DFT results

crystal	symmetry	theory	atomic volume [A^3/atom]
InAu₂LaO₄	P-3c1, trigonal	DFT (r2SCAN)	16.3